Calculated properties

Task: estimate the rev-vdW-DF2 result for WNbS<sub>2</sub>Te<sub>2</sub> (P3m1) (-2% strain applied along the [11-20] axis).
Answer: DOS at the Fermi level 0.868 states/eV per atom, E(ε) − E(0) 3.982 meV/atom and uniaxial tensile stress (negative in compression) -2.802 GPa

Q: What does DFT (PBE) give for CeB5C (P4mm)?
A: The DOS at the Fermi level is 0.688 states/eV per atom, the spin polarization around the Fermi energy is 11.81 % and the largest on-site spin moment is 0.209 μB.

Task: estimate the LAK result for MnCoNi<sub>6</sub> (P4/mmm) (+1.6% (001) biaxial strain).
Answer: DOS at the Fermi level 0.731 states/eV per atom, spin polarization around the Fermi energy -66.45 % and largest on-site spin moment 3.672 μB

Q: What does LDA+SOC give for Ti2SeTe3 (P3m1)?
A: The DOS at the Fermi level is 0.475 states/eV per atom.

Task: estimate the DFT (LDA) result for MgCoNi<sub>2</sub>C (P4/mmm) (shear strain of +1.5% between the [100] and [001] directions).
Answer: DOS at the Fermi level 0.680 states/eV per atom, E(ε) − E(0) 0.610 meV/atom and shear stress τ 1.210 GPa

Q: What does DFT (LDA) give for CuPbAlAs<sub>2</sub> (Pmmm) (remark: doubtful)?
A: The DOS at the Fermi level is 0.296 states/eV per atom.

Q: What does GFN1-xTB (tight binding) give for Si<sub>7</sub>C (P3m1) (-0.8% strain applied along the [11-20] axis) (remark: doubtful: this method may have relaxed the cell to another structure than the given one)?
A: The DOS at the Fermi level is 0.033 states/eV per atom, the E(ε) − E(0) is -0.293 meV/atom and the uniaxial tensile stress (negative in compression) is 0.177 GPa.

Task: estimate the DFT (PBEsol) result for RhCo (P-6m2) (+1.5% (11-20) biaxial strain).
Answer: DOS at the Fermi level 1.113 states/eV per atom, average Fermi velocity 3.647 10⁵ m/s, spin polarization around the Fermi energy -16.37 %, largest on-site spin moment 1.947 μB, E(ε) − E(0) 8.093 meV/atom and average in-plane stress (tensile positive) 7.011 GPa

Q: What does DFT (PBEsol) give for ZrVC<sub>2</sub> (P4/mmm) (+1.5% (001) biaxial strain)?
A: The DOS at the Fermi level is 0.481 states/eV per atom, the average Fermi velocity is 3.991 10⁵ m/s, the E(ε) − E(0) is 8.300 meV/atom and the average in-plane stress (tensile positive) is 8.350 GPa.

Q: What does DFT (LDA) give for WSiC<sub>2</sub> (P-4m2)?
A: The DOS at the Fermi level is 0.683 states/eV per atom and the average Fermi velocity is 4.064 10⁵ m/s.